Simulation summary

At the rev-vdW-DF2 level, the dissociation of adsorbed Ir(CH₂CHCH₂) into adsorbed Ir(CH₂CHCH) and adsorbed H on the Si-terminated (011) surface of IrSi (b < a < c setting) precovered with 15.3 Si per nm² (1.57 nm² cell) (remark: the surface itself rearranges; the layer is metastable) shows a C-H distance in the transition state (breaking bond) of 1.84 Å, a magnitude of the transition state's imaginary frequency (rigid slab) of 764 cm-1, a net Bader charge on the adsorbate in the transition state of -2.13 e and a zero-point correction to the forward barrier of -0.19 eV. At the LAK on r2SCAN geometries level, P63mc 4H-SiC with 0.781% substitution of C by Sb (3.8×10²⁰ cm⁻³) (periodic array of neutral dopants, site beside 4 Si (hexagonal), at the undoped r2SCAN lattice, site symmetry 3m, no spin-orbit coupling) (remark: not checked against measurements; another form is close in energy, and other methods may prefer it; its carriers are neither clearly free nor bound) shows a shift on doping of the lowest level into which the conduction band edge splits of -0.325 eV, a spectral weight of the lowest level into which the conduction band edge splits of 20 %, a shift on doping of the second-lowest level into which the conduction band edge splits of -0.047 eV, a spectral weight of the second-lowest level into which the conduction band edge splits of 8 %, a shift on doping of the third-lowest level into which the conduction band edge splits of -0.003 eV and a spectral weight of the third-lowest level into which the conduction band edge splits of 66 %.